First-principles data

Calculations on the (21-30) surface of Ni2Sn (P63/mmc) (no spin) with DFT (r2SCAN) yield a surface energy per unit area of 1.31 J m-2.

With DFT (r2SCAN), we obtain for a (1 1 0)-oriented Pd2ZrGa surface (#225) a surface energy per unit area of 1.44 J m-2.

Calculations on a (1 1 -1)-oriented Cs16SrHg7I8Br24 surface (#8) with DFT (r2SCAN) yield a surface energy per unit area of 0.10 J m-2.

With DFT (r2SCAN), we obtain for a (10-10)-oriented Sr3Ga5 surface (#194) a surface energy per unit area of 0.75 J m-2.

With DFT (r2SCAN), we obtain for a (01-11)-oriented ScTiO surface (#156) a surface energy per unit area of 1.28 J m-2.

Calculations on a (1 1 1)-oriented La3AlTe6 surface (#36) with r²SCAN+rVV10 yield a surface energy per unit area of 0.58 J m-2.

Calculations on a (0 1 2)-oriented beta-calcium metaphosphate surface with DFT (r2SCAN) (remark: perhaps lowered by a distortion) yield a surface energy per unit area of 0.58 J m-2.

Calculations on a (1 1 -1)-oriented La2Rh2In surface (#15) with DFT (r2SCAN) yield a surface energy per unit area of 0.98 J m-2.

With DFT (r2SCAN), we obtain for a (2 1 0)-oriented Ba2MgSeO6 surface (#225) a surface energy per unit area of 1.01 J m-2.

Calculations on a (3 1 0)-oriented VCr surface (#221) (no spin) with DFT (PBEsol) yield a surface energy per unit area of 3.52 J m-2.

With DFT (r2SCAN), we obtain for a (10-10)-oriented Mn4Co3 surface (#148) a surface energy per unit area of 2.40 J m-2.

Calculations on a (2 0 -1)-oriented Ga2S5 surface (#12) with r²SCAN+rVV10 yield a surface energy per unit area of 0.15 J m-2.

With r²SCAN+rVV10, we obtain for a (0 0 1)-oriented AgIn3As2S2 surface (#115) a surface energy per unit area of 0.37 J m-2.

With r²SCAN+rVV10, we obtain for a (1 0 1)-oriented ordered BeTe0.6Se0.4 surface (#5) a surface energy per unit area of 0.60 J m-2.

Calculations on a (1 1 1)-oriented Fe2TaGa surface (#225) with DFT (r2SCAN) yield a surface energy per unit area of 2.50 J m-2.

Calculations on a (1 3 0)-oriented CaPtIn2 surface (#63) with DFT (r2SCAN) yield a surface energy per unit area of 0.87 J m-2.

Calculations on a (11-26)-oriented SrCu2Ga surface (#166) with DFT (PBEsol) yield a surface energy per unit area of 1.01 J m-2.

With DFT (PBEsol), we obtain for a (3 1 0)-oriented La5InSe4 surface (#87) a surface energy per unit area of 0.60 J m-2.

With DFT (r2SCAN), we obtain for a (20-21)-oriented ThNiAl surface (#189) (no spin) a surface energy per unit area of 1.52 J m-2.

Calculations on the (100) surface of CaAg6Ga2 (P4/mmm) with DFT (r2SCAN) yield a surface energy per unit area of 0.98 J m-2.

Calculations on a (1 0 3)-oriented BaPd2As2 surface (#123) with DFT (r2SCAN) yield a surface energy per unit area of 0.75 J m-2.

With DFT (r2SCAN), we obtain for a (2 0 1)-oriented Ca3Pd6Bi5 surface (#59) a surface energy per unit area of 0.69 J m-2.

With DFT (r2SCAN), we obtain for the (110) surface of BaCu3Al2 (Cmcm) a surface energy per unit area of 0.87 J m-2.

Calculations on the (0001) facet of PtS2 (platinum disulfide) (#166) with r²SCAN+D4 yield a surface energy per unit area of 0.15 J m-2.

With r²SCAN+rVV10, we obtain for the (201) surface of CO2 (Pa-3) a surface energy per unit area of 0.15 J m-2.

Calculations on a (01-12)-oriented Ca2Pd3Ge surface (#166) with r²SCAN+rVV10 yield a surface energy per unit area of 1.22 J m-2.

Calculations on a (01-18)-oriented HfTi3CN3 surface (#160) with DFT (r2SCAN) yield a surface energy per unit area of 1.56 J m-2.

Calculations on a (0 0 1)-oriented ScZr2Sb surface (#82) with r²SCAN+rVV10 yield a surface energy per unit area of 1.60 J m-2.

With r²SCAN+rVV10, we obtain for the (111) surface of Rb3GdBr6 (C2) (remark: perhaps lowered by a distortion) a surface energy per unit area of 0.19 J m-2.

Calculations on a (2 0 -1)-oriented Sc6CN2 surface (#12) with DFT (r2SCAN) yield a surface energy per unit area of 1.42 J m-2.

With DFT (r2SCAN), we obtain for a (10-11)-oriented MgNi3Rh3P4 surface (#187) (no spin) a surface energy per unit area of 1.29 J m-2.

With r²SCAN+rVV10, we obtain for the (0 0 1) facet of KSCN (potassium thiocyanate) (#57) a surface energy per unit area of 0.31 J m-2.